DFT results

MACE-MPA-0 (machine-learned potential) gives a neutral C interstitial in FeIrB (space group Fdd2) (24-atom cell, from the pure elements) an E_form of 1.22 eV.

DFT (PBEsol) gives orthorhombic SnPb2SSe2(100) surface (space group Imm2, #44) (8.5 Å film) an E_vac − E_VBM of 4.45 eV.

HISS+SOC predicts that a sheet of trigonal PdLi2I6 (space group P-31m, #162) (1 layer) has a theoretical energy band gap of 1.30 eV.

DFT (PBEsol) gives oxygen-site carbon (C_O) in monoclinic In2Ba4O (space group P2_1/m, #11) (1 in 4) a substitution energy E_sub of 7.40 eV.

DFT (PBEsol) predicts that iridium-site rhodium (Rh_Ir) (site 1 of 2) in orthorhombic Co3Ir3WNb (space group Amm2, #38) (1 in 12) has a N(E) within ~0.4 eV of EF of 0.733 states/eV per atom, a total magnetic moment per cell of 0.000 Bohr magnetons and a largest single-site spin moment (m_max) of 0.000 Bohr magnetons.

PET-OMAD-S (machine-learned potential) predicts that rhombohedral GaAl3Ag4Mg4Ba4 (space group R3m, #160) has a C44 of 7.00 GPa, a highest zone-center phonon frequency of the computed cell of 313.7 cm⁻¹, an energy relative to the composition-weighted average of BaMgAgGa and BaMgAgAl in their R3m forms of 0.157 meV atom⁻¹, a Voigt-Reuss-Hill Poisson ratio ν_VRH of 0.305, a longitudinal wave velocity of the polycrystalline aggregate of 3.407 km s⁻¹ and a polycrystalline shear wave velocity of 1.804 km s⁻¹.

PET-OMAD-S (machine-learned potential) predicts that a neutral H interstitial in TaIr7 (space group Fm-3m) (32-atom cell, Ir-rich) has an E_form of 0.77 eV.

DFT (r2SCAN) predicts that a (101) film of AgTiZr (about 10 Å thick, with Zn for the outermost Ag) has a total magnetic moment per atom of 0.14 Bohr magnetons per atom.

DFT (PBEsol) predicts that the neutral silicon self-interstitial (Si_i) in monoclinic Y4SiSbTe2 (space group P2/m, #10) (32-atom cell, from the pure elements) has an E_form of 1.84 eV.

DFT (PBEsol) gives tetragonal Zn4Th(100) surface (space group I4/mmm, #139) (8.4 Å film) a N(E) within ~0.2 eV of EF of 0.796 states/eV per atom.

optB88-vdW gives tetragonal ZnRuBaP(100) surface (space group P4/nmm, #129) (5.9 Å film) a N(E) within ~0.2 eV of EF of 0.658 states/eV per atom.

DFT (r2SCAN) predicts that tetragonal RhTi has a N(E) within ~0.4 eV of EF of 1.099 states/eV per atom.

WC predicts that a neutral Ru vacancy (site 2 of 2) in Ti5Ru4Zn (space group P4/mmm) (40-atom cell, from the pure elements) (remark: doubtful: it includes the strain energy of another functional's geometry) has an E_form of 3.24 eV.

hybrid DFT (HSE06) predicts that the neutral silicon self-interstitial (Si_i) in orthorhombic CoHfSi (space group Pnma, #62) (24-atom cell, from the pure elements) (remark: doubtful: it includes the strain energy of another functional's geometry) has an E_form of 2.42 eV.

MACE-MPA-0 (machine-learned potential) gives arsenic-site chlorine (Cl_As) in cubic indium monoarsenide (space group F-43m, #216) (1 in 16) a substitution energy E_sub of 0.12 eV.

r2SCAN+D3(BJ) predicts that a neutral W-on-Y antisite in LiYW2O8 (space group P2/c) (48-atom cell, from the pure elements) has an E_form of 7.32 eV.